According to r2SCAN, for the best-conducting or the mean polarisation, Ba5Bi6O18 in P1 has a ħω at interband Im ε = 1 (best-conducting or mean polarization) of 0.91 eV and an E$_{pl}$ of the lowest plasmon mode (best-conducting or average polarization) of 1.19 eV.